DFT results

B2GP-PLYP-D3(BJ)//ωB97X-D3(BJ) predicts that the gas-phase DEA reaction PbOF + e⁻ → PbF⁻ + O (remark: not checked against measurements) has a thermochemical threshold Eth(0 K) of 1.71 eV.
ωB97M-V//ωB97X-D3(BJ) predicts that the gas-phase dissociative electron attachment e⁻ + HfCl2(NMe2) → HfCl2⁻ + NMe2 (remark: not checked against measurements) has a thermochemical threshold Eth(0 K) of 2.68 eV.